Computed values

## alpha-TiCr2, Li replacing Ti, 1/8 substitution
r2SCAN+rVV10 results
remark: doubtful: it includes the strain energy of another functional's geometry
ΔE_sub: 3.2 eV

## CoAuSn2 [P-3m1, trigonal], Ni replacing Co, 1/9 substitution
PBEsol results
density of states within about 0.4 eV of the Fermi energy: 0.577 states/eV per atom

## Zr2Al3 [Fdd2, orthorhombic], W replacing Zr, 1/12 substitution
PBEsol results
density of states within about 0.4 eV of the Fermi energy: 0.473 states/eV per atom

## CsNa2H3 [Immm, orthorhombic]
r2SCAN results
hole conductivity effective mass (directional harmonic mean): 1.104 m_0

## Ga3AlP2As2 [Cmm2], neutral Ga-on-As antisite, 32-atom cell
PBEsol results
remark: doubtful: the moment doesn't fit the electron count, so bands are partly filled on this k-mesh
net spin magnetisation per cell: 0.876 Bohr magnetons
highest spin moment of any atom: 0.123 Bohr magnetons

## ScTaGa [P4/nmm, tetragonal]
r2SCAN results
lattice parameter a: 3.926 Å
lattice parameter c: 7.527 Å

## Pb3Sn2STe4 (11-20) surface [R3m, rhombohedral], 6.7 Å slab
r2SCAN results
conduction band minimum below the vacuum level: 4.0 eV

## NiAs-type AlP [P63/mmc, hexagonal]
HSE12s results
density of states within about 0.4 eV of the Fermi energy: 0.119 states/eV per atom

## Cd3Zn3S5Se [P1, triclinic]
r2SCAN results
lattice parameter a: 3.991 Å
b-axis lattice constant: 6.644 Å
lattice parameter c: 10.56 Å

## Cd2HgSe3 [P21], neutral Hg vacancy, 24-atom cell, from the pure elements
r2SCAN results
E_form: 2.6 eV

## MgPSe3 [R-3, rhombohedral], freestanding sheet, thickness of 3 layers
MVS results
hole conductivity effective mass (directional harmonic mean): 0.581 m_0

## CaYAgAl [F-43m, cubic], neutral Ag monovacancy, 32-atom cell, μ_i = μ_i(pure element)
LDA results
remark: doubtful: it includes the strain energy of another functional's geometry
E_form: 1.4 eV

## Sc8Te7Se5 [P1]
MACE-MPA-0 (machine-learned potential) results
Hill shear modulus: 26.09 GPa
Hill-averaged Young's modulus: 62.50 GPa
ω_max(Γ) of the simulation cell: 250.0 cm⁻¹
energy relative to the composition-weighted average of Sc2Te3 and Sc2Se3 in their Fddd forms: 14.24 meV/atom
Poisson's ratio (Voigt–Reuss–Hill average): 0.198
longitudinal acoustic velocity (polycrystalline average): 3.768 km/s

## ordered CuFeCoSn1.5Ge0.5 [Pmm2, orthorhombic]
PBEsol results
average volume per atom: 14 A^3/atom

## Ti5Ni7 [P-3m1], (10-10) surface, 12.4 Å film
r2SCAN+rVV10 results
remark: doubtful: it includes the strain energy of another functional's geometry
surface energy σ: 2.6 J/m²

## Ag3Cu4 [I4mm, tetragonal]
mBEEF results
density of states within about 0.4 eV of the Fermi energy: 0.280 states/eV per atom

## NbWS3Se [Pm, monoclinic], freestanding sheet, thickness of 2 layers
HSE06+D3(BJ) results
theoretical E_gap: 0.0 eV

## Si4C3Ge [Pm, monoclinic], neutral Ge monovacancy (site 2 of 2), 32-atom cell, μ_i = μ_i(pure element)
PET-OMat-S (machine-learned potential) results
E_form: 0.2 eV

## Sc2Rh3Sn2 [Cm, monoclinic]
HSE06 results
density of states within about 0.4 eV of the Fermi energy: 0.293 states/eV per atom

## NaFeO6I [P312, trigonal]
r2SCAN+rVV10 results
hole conductivity effective mass (directional harmonic mean): 2.421 m_0
highest spin moment of any atom: 1.726 Bohr magnetons

## RhPd3As8 [R-3]
PBEsol results
average volume per atom: 18 A^3/atom

## Ta2CrPd9 [P4/mmm], neutral Cr-on-Ta antisite, 24-atom cell
vdW-DF2 results
density of states within about 0.4 eV of the Fermi energy: 0.559 states/eV per atom
degree of spin polarisation around E_F: 67.27 %
net spin magnetisation per cell: 10.43 Bohr magnetons
highest spin moment of any atom: 3.366 Bohr magnetons

## Ni2AuGa [Pmma, orthorhombic]
HSEsol results
density of states within about 0.2 eV of the Fermi energy: 0.369 states/eV per atom

## USiO4 [I41/a, tetragonal]
MACE-MPA-0 (machine-learned potential) results
second-order elastic constant C44: 68.96 GPa
ω_max(Γ) of the simulation cell: 810.3 cm⁻¹
Poisson's ratio (Voigt–Reuss–Hill average): 0.351
longitudinal acoustic velocity (polycrystalline average): 6.037 km/s
polycrystalline transverse sound velocity: 2.891 km/s
elastic-constant Debye temperature T_D: 428.6 K